Simulation summary

When Na3Sr3Bi2Sb (P-62m) is calculated with r²SCAN+rVV10, the effective mass of electrons is 0.13 m_e.